Computed values

Compound; Space group; Case; Method; Remark; Result
tetragonal HgSnAs₂; I-42d; -; r2SCAN+rVV10; -; "shear modulus G 25 GPa; modulus of elasticity in tension 66 GPa"
tetragonal Li₄Ti₄Ni₅Ge₅; I-4; -; r2SCAN; -; net magnetic moment μ 0.00 μB per atom
tetragonal HfZr₂GeO₈; I-42m; -; HSE06; -; calculated minimum direct band gap 6.08 eV
monoclinic GeSbSe₂F; C2/m; -; HSE06+D3; -; calculated band gap 1.29 eV
(111) orthorhombic Cu₄In₂Sn surface; Cmcm; -; r2SCAN; -; workfunction 4.14 eV
(01-18) rhombohedral MoB₂S₄ surface; R3m; -; r2SCAN+rVV10; may be polar; surface energy per unit area 0.94 J m⁻²
orthorhombic Ti₂PoO₆; Pnma; -; r2SCANh; -; net magnetic moment μ 0.00 μB per atom
trigonal Ta₂V₄O₉; P-3c1; -; r2SCAN+U; -; "shear modulus G 85 GPa; modulus of elasticity in tension 220 GPa"
InSnBi; P63/mmc; -; r2SCAN+rVV10; -; mean atomic volume 28.7 A^3/atom
rhombohedral SnBiPSe; R3m; -; r2SCAN; -; calculated band gap 0.00 eV
trigonal Mg₂Ag₃In; P-3m1; -; r2SCAN; -; bulk elastic modulus 77 GPa
orthorhombic BeBPS; Pmm2; -; HSE06; -; net magnetic moment μ 0.00 μB per atom
orthorhombic OsSi₂; Cmce; temperature: 300; r2SCAN; -; "lattice thermal conductivity along the most conductive direction at 300 K (BTE, r2SCAN) 21.33 W/(m K); isotopically pure average lattice thermal conductivity at 300 K (r2SCAN, BTE) 20.87 W/(m K); r2SCAN BTE 4ph share of heat-carrying phonon scattering at T = 300 K 1.0 %; Λ50 at 300 K (phonon BTE, r2SCAN) 108.0 nm; lattice thermal conductivity along the a axis at 300 K from the Boltzmann transport equation with r2SCAN 21.33 W/(m K); κL along b at 300 K (r2SCAN, phonon BTE) 20.91 W/(m K)"
orthorhombic CaRuIr; Imma; -; r2SCAN; -; formation energy per atom -0.23 eV/atom
(001) triclinic PbBi₆O₁₂ surface; P-1; -; r2SCAN; -; surface energy per unit area 0.28 J m⁻²
orthorhombic AlV₃O₆F₂; Pmm2; -; r2SCAN+U; -; bulk elastic modulus 157 GPa
orthorhombic GeAsTe; Pnna; temperature: 900, bands: hse06, carriers: electrons, doping: 19; r2SCAN's bands fitted to HSE06's (with spin-orbit coupling); -; input bandgap (HSE06+SOC) 1.71 eV
tetragonal RuCd₂Sb; P4₂/mnm; -; r2SCAN; -; net magnetic moment μ 0.00 μB per atom
CdZnI4; I41cd; (101) surface; r2SCAN+rVV10; may be polar; surface energy per unit area 0.26 J m⁻²
Ba6WO6F6; R-3; -; HSE06; -; calculated minimum direct band gap 4.77 eV
monoclinic BaTaNbO₆; P2/m; -; r2SCANh, of the electrons alone, at long wavelengths; -; "refractive index anisotropy (Δn) 0.206; refraction index 2.115"
BC20BrF14; P-1; -; derived from the Bethe-Salpeter equation (on r2SCAN's bands) and from G0W0 with the Bethe-Salpeter equation (from r2SCAN); -; "singlet fission exoergicity E(S₁) − 2E(T₁) -0.92 eV; first triplet excitation energy 1.68 eV"
trigonal NH₄Ga₄F₁₂; P3m1; wavelength: 633, thickness: 10; r2SCAN, from the optical spectrum; -; Drude plasma frequency 2.21 eV
Cs3AsTe3; C2/c; temperature: 300; r2SCAN+rVV10; -; "lattice thermal conductivity along the most conductive direction at 300 K (BTE, r2SCAN) 0.30 W/(m K); isotopically pure average lattice thermal conductivity at 300 K (r2SCAN, BTE) 0.26 W/(m K); r2SCAN BTE 4ph share of heat-carrying phonon scattering at T = 300 K 13.0 %; Λ50 at 300 K (phonon BTE, r2SCAN) 8.9 nm; lattice thermal conductivity along the a axis at 300 K from the Boltzmann transport equation with r2SCAN 0.26 W/(m K); κL along b at 300 K (r2SCAN, phonon BTE) 0.23 W/(m K)"
tetragonal LaDyTi₂O₅S₂; I4mm; -; r2SCAN; -; mean atomic volume 15.5 A^3/atom
hexagonal TiMo₂C₃; P-6m2; -; r2SCAN; -; net magnetic moment μ 0.00 μB per atom
trigonal InPb₂; P-3m1; -; r2SCAN; -; net magnetic moment μ 0.00 μB per atom
triclinic FeGeO₃; P-1; -; r2SCAN+U; -; net magnetic moment μ 0.00 μB per atom
(100) orthorhombic AuSbSe surface; Pca2₁; -; r2SCAN+D4; -; surface energy per unit area 0.19 J m⁻²
hexagonal Mo₂CrB₆P₁₂; P-62m; temperature: 300; Boltzmann equation in PET-MAD, on a structure that the potential relaxed and DFT didn't; -; "MLIP-BTE ratio of four-phonon to total scattering for heat-conducting modes at T = 300 K 3.5 %; mean free path above which phonons carry half of the heat at 300 K (Boltzmann transport, machine-learned potential) 150.6 nm; κ_lat (a axis, 300 K, MLIP-BTE) 82.22 W/(m K); lattice thermal conductivity along the b axis at 300 K from the Boltzmann transport equation with a machine-learning potential 82.22 W/(m K); c-axis phonon thermal conductivity κph at T = 300 K (Boltzmann transport equation, MLFF) 39.10 W/(m K)"
triclinic NiWO₄; P-1; -; r2SCAN+U; -; lowest optical phonon frequency at Γ 73 1/cm
rhombohedral Mg₄Sb₂Te; R-3m; -; HSE06; -; calculated band gap 0.70 eV